Simulation summary

Sr$_2$PdAuIn$_4$(001) surface (Amm2, orthorhombic), terminated by Sr over 2 In and Pd and, on the other side, terminated by Sr over 2 In and Au by r²SCAN -> γ$_{avg}$ 0.63 J/m2, mean direction-averaged surface stress (tensile positive) 0.4 N/m
Cu$_2$AlS$_3$(010) surface (Imm2, orthorhombic), terminated by CuS over AlS by r²SCAN -> surface energy σ 0.43 J/m2